When Cu on La's site in hexagonal La2O3 (P-3m1) (net spin 1 μB at charge +1 and 0 μB at charge 0) is calculated with DD-r2SCAN (remark: it has rearranged away from the named sites; the same atoms are lower as another defect), the mass-weighted displacement ΔQ between charge states +1 and 0 is 3.67 amu^½ Å and the ΔR<sub>max</sub> between charge states +1 and 0 is 0.20 Å.

We ran HSE06 on V_N defect in the interface region of Si<sub>3</sub>N<sub>4</sub> on Si(111) (1.2 Å into the amorphous Si3N4 from interface 1, at a site bonded to 3 Si) (remark: one site in one model; the defect moves or rebonds away from this site; this method missed its lab check; includes rebonding) and found that its mass-weighted displacement ΔQ between charge states +1 and -1 is 11.2 amu^½ Å.